Calculated properties

crystal & space group & functional & remark & result \\
\hline
WRuTi$_7$Hf$_{15}$O$_{48}$ & Cmm2 & r2SCAN & - & density 7.94 g/cm³; energy above competing phases 65 meV/atom; cohesive energy 7.31 eV/atom \\
BiGa$_4$As$_3$ (110) & P$\bar{4}$3m & r2SCAN & on the GaAs side of (110), next to As and Ga & barrier to splitting gaseous H2 in r2SCAN 0.77 eV; energy of H2's fragments side by side in r2SCAN -0.22 eV; transition-state energy for splitting H2 in r2SCAN 0.77 eV \\
Ga$_2$Pt$_2$Ba$_5$O$_5$ & P4/nmm & r2SCAN & - & volume 19.9 Å³/atom \\
Al$_{11}$LiNa$_{10}$O$_{22}$ & Cm & r2SCAN & - & energy of formation -2.80 eV/atom \\